First-principles data

formula, space group, case, theory, result
ordered Ge0.125Si0.875, "R3m, #160", -3% strain applied along the [0001] axis, DFT (PBEsol), mean transverse strain 0.578 %
Co5Ir, "Amm2, #38", P = 6 GPa, DFT (PBE), spin polarisation near the Fermi level -22.04 %; largest spin moment on one atom 1.745 μB
TaNbAl6, P4/mmm, -, MACE-MPA-0 (machine-learned potential), volume 15 Å³ per atom
Ni2TiSrP2, "R3m, #160", -, PET-OMat-S (machine-learned potential), bulk modulus 94 GPa